short-circuited TiN(111)/Hf$_{0.5}$Zr$_{0.5}$O$_2$(001)/TiN(111) capacitor with a polar Pca2_1 film and Ti-terminated electrodes, 8 cation planes thick, ordered alloy, rock-salt TiN strained to fit the film, abrupt single-domain model, polarization counted from cubic fluorite, with Zr in place of all the outermost cations at its top interface, polarized toward the top interface / r²SCAN+rVV10 (remark: not checked against measurements; electrons in the film probably pin an interface's barrier; the reference film became distorted at an interface) / change in conduction band offset at the top electrode relative to the stoichiometric interface -0.05 eV